DFT results

cyclo[C(CHC)CH(O)CHCCHCH](ads) on Ru(10-11) was studied in rev-vdW-DF2, where its shortest C-Ru distance (adsorbate C, surface Ru) equals 2.05 angstrom, its shortest O-Ru distance (adsorbate O, surface Ru) equals 1.97 angstrom, its r_max(C–C), adsorbate-internal bonds equals 1.54 angstrom and its C-O bond length of the adsorbed species equals 1.42 angstrom.